Simulation summary

TM run on IrHf2Si2 (100) surface in Immm, #71, film 7.5 angstroms in thickness finished: density of states within about 0.2 eV of the Fermi level = 0.698 states/eV per atom
r²SCAN run on ZnCoY2 in Fm-3m, #225 finished: density of states within about 0.2 eV of the Fermi level = 0.673 states/eV per atom, mean Fermi velocity = 4.554 10⁵ m/s
r²SCAN run on AlPt6Ba2P (11-20) surface in R-3m, #166, film 9.8 angstroms in thickness finished: density of states within about 0.2 eV of the Fermi level = 0.541 states/eV per atom
r²SCAN run on Ga2Sr2Ge (010) surface in C2/m, #12, film 4.2 angstroms in thickness finished: density of states within about 0.2 eV of the Fermi level = 0.725 states/eV per atom
GGA-PBEsol run on AlRu2W (110) surface in P4/mmm, #123, film 6.3 angstroms in thickness finished: density of states within about 0.2 eV of the Fermi level = 0.902 states/eV per atom
HSE03 run on Ni2Si in P-62m, (10-10) surface, 5.5 Å film finished: density of states within about 0.2 eV of the Fermi level = 0.357 states/eV per atom
r2SCAN+D4 run on Zn2Cu4Ca in I4/mmm, #139 finished: density of states within about 0.2 eV of the Fermi level = 0.335 states/eV per atom
r²SCAN run on Ni2Co3Ru2 (010) surface in Cm, #8, film 5.3 angstroms in thickness finished: density of states within about 0.2 eV of the Fermi level = 0.988 states/eV per atom, spin polarisation near the Fermi level = -41.95 %, largest spin moment on one atom = 2.159 μB
rev-vdW-DF2 run on Ag4ScY (100) surface in Cmmm, #65, film 7.6 angstroms in thickness finished: density of states within about 0.2 eV of the Fermi level = 0.774 states/eV per atom
r²SCAN run on ZnCa4Sr3 (110) surface in P4/mmm, #123, film 13.7 angstroms in thickness finished: density of states within about 0.2 eV of the Fermi level = 1.097 states/eV per atom
SCAN run on SnAgSc (11-20) surface in P-6m2, #187, film 4.7 angstroms in thickness finished: density of states within about 0.2 eV of the Fermi level = 0.934 states/eV per atom
GGA-PBEsol run on InPt5 (010) surface in Cmmm, #65, film 17.9 angstroms in thickness finished: density of states within about 0.2 eV of the Fermi level = 0.932 states/eV per atom
HSE run on InZnLa6 in I4/mmm, #139 finished: density of states within about 0.2 eV of the Fermi level = 1.036 states/eV per atom
GGA-PBEsol run on Zr2CoGe in P21/m finished: density of states within about 0.2 eV of the Fermi level = 0.948 states/eV per atom
r2SCAN+SOC run on Au in R-3m, #166 finished: density of states within about 0.2 eV of the Fermi level = 0.292 states/eV per atom, mean Fermi velocity = 12.84 10⁵ m/s
r²SCAN run on AlCu4, (110)-cut slab, t_film ≈ 12 Å, surface ∥ parent {210}_cubic, outermost Cu → Pt finished: density of states within about 0.2 eV of the Fermi level = 0.311 states/eV per atom
OFR2 run on ZnNiCoTi in F-43m, #216 finished: density of states within about 0.2 eV of the Fermi level = 0.872 states/eV per atom, mean Fermi velocity = 2.749 10⁵ m/s
HSE run on AlPt5 in P-62m, #189 finished: density of states within about 0.2 eV of the Fermi level = 0.654 states/eV per atom
r²SCAN run on TiZr4N5 (110) surface in I4/m, #87, film 15.1 angstroms in thickness finished: density of states within about 0.2 eV of the Fermi level = 0.403 states/eV per atom
HSE run on IrFe4 (110) surface in I4/m, #87, film 13.7 angstroms in thickness finished: density of states within about 0.2 eV of the Fermi level = 0.299 states/eV per atom, spin polarisation near the Fermi level = -28.50 %, largest spin moment on one atom = 3.375 μB
MS1 run on MoZrPdSe6 in Cm, #8 finished: density of states within about 0.2 eV of the Fermi level = 0.228 states/eV per atom
BEEF-vdW run on AuMgSr (010) surface in Pnma, #62, film 4.5 angstroms in thickness finished: density of states within about 0.2 eV of the Fermi level = 0.713 states/eV per atom
HSE run on PdRhScMg (110) surface in F-43m, #216, film 11.2 angstroms in thickness finished: density of states within about 0.2 eV of the Fermi level = 0.348 states/eV per atom
GGA-PBEsol run on CoIr4Ru4, (100)-cut slab, slab thickness of about 8 Å, indexed in the ordered cell, Ir atoms nearest the surface replaced with Pt finished: density of states within about 0.2 eV of the Fermi level = 1.171 states/eV per atom, spin polarisation near the Fermi level = -9.60 %, largest spin moment on one atom = 1.282 μB
BEEF-vdW run on Ru3Ir2Co in P-3m1 finished: density of states within about 0.2 eV of the Fermi level = 1.110 states/eV per atom, spin polarisation near the Fermi level = -11.38 %, largest spin moment on one atom = 1.446 μB
r²SCAN run on CuCo6Ti5 (001) surface in Immm, #71, film 12.1 angstroms in thickness finished: density of states within about 0.2 eV of the Fermi level = 0.788 states/eV per atom
LDA run on YCu4Al2 in I4/mmm, (101) surface, 11.9 Å film finished: density of states within about 0.2 eV of the Fermi level = 0.351 states/eV per atom
MS-B86bl run on NiIr3 in P-6m2, #187 finished: density of states within about 0.2 eV of the Fermi level = 1.338 states/eV per atom, mean Fermi velocity = 3.425 10⁵ m/s
HISS run on CaCu9Cd2 in P4/mbm, (100) surface, 8.3 Å film finished: density of states within about 0.2 eV of the Fermi level = 0.267 states/eV per atom
r2SCAN+SOC run on Al2Nb3 (100) surface in P4/mbm, #127, film 7.0 angstroms in thickness finished: density of states within about 0.2 eV of the Fermi level = 0.849 states/eV per atom
r²SCAN run on SnCu3 (11-20) surface in P6_3/mmc, #194, film 8.2 angstroms in thickness finished: density of states within about 0.2 eV of the Fermi level = 0.398 states/eV per atom
r2SCAN+SOC run on Pt4V (101) surface in I4/m, #87, film 9.8 angstroms in thickness finished: density of states within about 0.2 eV of the Fermi level = 1.022 states/eV per atom